Q: What does r2SCAN meta-GGA give for Al6MoTi (C2/m, monoclinic)?
A: The lattice parameter a is 9.233 Å, the b-axis length is 3.776 Å and the lattice parameter c is 7.623 Å.

Task: estimate the DFT (PBEsol) result for the (010) face of PtIrSi2 (P21/m, monoclinic) (film 5.3 angstroms in thickness).
Answer: avg. NN distance rNN 2.352 Å, film thickness measured between the outermost atomic centers 3.422 Å and separation of the closest pair of atoms 2.317 Å

Q: What does DFT (PBE) give for the (11-20) face of Al2InNP2 (P3m1, trigonal) (film 7.5 angstroms in thickness)?
A: The calculated bandgap energy is 1.16 eV.

Q: What does r2SCAN+rVV10 give for a neutral Cr vacancy in CrPS4 (C2/m) (36-atom cell, from the pure elements)?
A: The E_f is 5.11 eV.

Q: What does r2SCAN meta-GGA give for Ca4Te3Se (Pm-3m, cubic)?
A: The hole effective mass (harmonic mean over directions) is 0.352 m_0.

Task: estimate the vdW-DF-cx result for Nb2PdS6 (C2/m, monoclinic).
Answer: V/N 18.8 Å³/atom

Q: What does r2SCAN+D3(BJ) give for Sb6Se2Te7 (C2/m, monoclinic)?
A: The formation energy from the elements is -0.15 eV atom⁻¹.

Q: What does optB88-vdW give for a (001)-oriented slab of SrS (thickness ≈ 9 Å, Ba substituted for the outermost Sr)?
A: The calculated smallest valence-to-conduction band gap at the same k-point is 2.062 eV.